formula; symmetry; theory; minimum direct CB1–CB2 splitting near the CBM (HSE06, up to 5 eV) [eV]
B2 Ga1 Lu1 O6; R-3, rhombohedral; HSE06; 1.50